Computed values

Within DD-PBE0, chlorine interstitial (Cl_i) in low-density amorphous InGaZnO4, density 5.24 g/cc (form at this site for q = -1: chloride ion, bonds: Cl–Zn 2.41 Å and Cl–In 2.63 Å, EC − EF = 0 eV, reference: ½Cl2) (remark: a learned potential made the glass; not checked against measurements; one site in one model) is found to have a ΔEf (charge -1) of -1.77 eV.
Within rev-vdW-DF2, atomic H adsorbed on Mo(110) precovered with 7.1 SiCl per nm² (1.12 nm² cell) (remark: this method missed its lab check on clean surfaces) is found to have an energy of formation from H2(g) of -0.23 eV and an adsorption energy penalty vs. the clean surface (positive = weaker binding) of 0.47 eV.
atomic O adsorbed on Ru(0001) precovered with 1.3 chd per nm² (1.59 nm² cell, chd: 1,3-cyclohexadiene) was studied in optB88-vdW//rev-vdW-DF2 (remark: the same calculation in rev-vdW-DF2 missed its lab check on clean surfaces; the search may have missed a lower arrangement of the layer), where its reaction energy of formation from gaseous H2O and gaseous H2 equals -0.67 eV.
Within optB88-vdW//rev-vdW-DF2, NH2NH adsorbed on Rh(211) (remark: the same calculation in rev-vdW-DF2 missed its lab check) is found to have a reaction energy of formation from gaseous NH3 and gaseous H2 of 0.32 eV.